Calculated properties

Q: What does r²SCAN give for the (301) surface of ZnS (space group P42/mnm)?
A: The surface energy per unit area is 0.5 J m-2.

Task: estimate the r²SCAN+rVV10 result for LaIn₁₄As (lanthanum indium arsenide) (space group #123).
Answer: formation energy per atom -0.2 eV atom⁻¹

Q: What does r²SCAN give for PmMgGe (promethium magnesium germanide) (space group #139)?
A: The Drude plasma frequency calculated with r2SCAN is 2.90 eV, the r2SCAN resistivity of a square wire of width 8 nm at 300 K is 63.9 uOhm cm, the phonon-limited resistivity at 77 K from the Ziman formula (r2SCAN) is 7.54 uOhm cm, the Drude relaxation time at 300 K (r2SCAN) is 12.7 fs, the r2SCAN phonon-limited TCR at 300 K is 0.358 % per K and the maximum-to-minimum directional resistivity ratio is 2.02.

Q: What does r²SCAN give for Be₂N₄SiW (space group #160)?
A: The bulk modulus K is 256 GPa.

Q: What does phonons alone in PBEsol, at 300 K, with spin-orbit coupling give for the Pd-Au-Cd compound Pd₂AuCd (space group #123)?
A: The phonon-limited electrical resistivity at 300 K including spin-orbit coupling is 3.16 uOhm cm and the electronic mean free path ℓ at T = 300 K with spin–orbit interaction is 42.0 nm.

Task: estimate the r²SCAN result for W2Mn3Os (space group P63/mmc).
Answer: bulk modulus K 217 GPa

Q: What does HSE give for PbTa2O6 (space group C2/c)?
A: The calculated Eg^dir is 4.45 eV and the calculated energy gap including spin-orbit interaction is 4.38 eV.

Task: estimate the r²SCAN+U with the gap of HSE06, with independent particles result for NiPd₄O₅ (nickel palladium oxide) (space group #84) (gap: HSE06, wavelength: 450, period: 100, width: 30, height: 150).
Answer: 450 nm refractive index (RI) of the film 3.77 and k (film, λ = 450 nm) 1.19

Task: estimate the GGA-PBEsol result for LiCuSi (lithium copper silicide) (space group #62) (wavelength: 532, thickness: 10).
Answer: variation of reflectance R with polarisation at 532 nm 12 points

Q: What does HSE06+D3 give for Cu₂VTe₂ (copper vanadium telluride) (space group #122)?
A: The formation energy per atom is -0.3 eV atom⁻¹.

Task: estimate the phonons alone in r²SCAN, at 300 K result for V₃CoBe₃B₂ (vanadium cobalt beryllium boride) (space group #189).
Answer: r2SCAN electron mean free path at 300 K 3.5 nm

Q: What does r²SCAN give for Hf₈Li₃MgN₁₆Zr₄ (space group #12)?
A: The minimum ħω_p over polarizations is 5.26 eV, the ωp,mid/ωp,max (principal values) is 1, the solar-weighted absorptance of a planar surface is 43 %, the daylight transmittance at a film thickness of 10 nm is 88 %, the plasmonic quality factor −ε1/ε2 at 633 nm is 0.00 and the spectral reflectance at 633 nm is 13 %.

Task: estimate the r²SCAN result for NaBa₂CoN₂ (sodium barium cobalt nitride) (space group #136).
Answer: G-modulus 21 GPa and Young's modulus E 55 GPa

Q: What does r²SCAN give for the Na-Pt-In compound Na₂PtIn (space group #216)?
A: The hyperbolic bandwidth is 0.00 eV, the chroma √(a*² + b*²) is 19, the CIELAB lightness is 84, the red–green coordinate a* is 5, the b* is 18 and the minimum ħω_p over polarizations is 5.86 eV.

Task: estimate the HSE result for Ba₃Gd₂W₂O₁₂ (barium gadolinium tungsten oxide) (space group #224) (remark: the magnetic order is undecided).
Answer: largest atom-resolved magnetic moment 6.86 μB, magnetisation μ0M 0.55 T and min(E_non-FM) − EFM 0.0 meV per magnetic atom

Task: estimate the r²SCAN result for K₃MgP (potassium magnesium phosphide) (space group #129).
Answer: bulk modulus K 9 GPa

Q: What does r²SCAN give for CuZn₂GaS₄ (copper zinc gallium sulfide) (space group #82)?
A: The calculated density is 4.27 g cm⁻³, the formation energy with respect to competing phases is 5 meV atom⁻¹ and the cohesive energy per atom is 3.51 eV atom⁻¹.

Q: What does a thermal average over PBEsol's bands (fitted to HSE06's, with spin-orbit coupling) give for LuBiO₃ (lutetium bismuth oxide) (space group #148) (carriers: electrons)?
A: The conduction-band conductivity mass m*σ based on HSE06 band energies is 0.874 m₀.

Task: estimate the r²SCAN+rVV10, without spin-orbit coupling, at 300 K result for RbNbS₂ (rubidium niobium sulfide) (space group #194).
Answer: conduction-band density of states effective mass 2.57 m₀ and hole density-of-states effective mass 0.48 m₀

Task: estimate the r²SCAN result for TmGaSi (thulium gallium silicide) (space group #109).
Answer: cell volume per atom 19 Å³ per atom

Q: What does r²SCAN give for BeTi₂O₅ (beryllium titanium oxide) (space group #63)?
A: The G-modulus is 52 GPa and the Young's modulus E is 139 GPa.

Task: estimate the r²SCAN result for ErF₃O₃Rb₂Se (space group #160).
Answer: high-frequency dielectric constant ε∞ (r2SCAN) 2.75

Task: estimate the r²SCAN result for a (312) slab of Mg₃W₂Mo₃N₁₀ (magnesium tungsten molybdenum nitride) (space group #63).
Answer: surface energy per unit area 1.6 J m-2

Task: estimate the r²SCAN+rVV10 result for SrY₂Te₃ (strontium yttrium telluride) (space group #71).
Answer: total magnetic moment per atom 0.0 μB per atom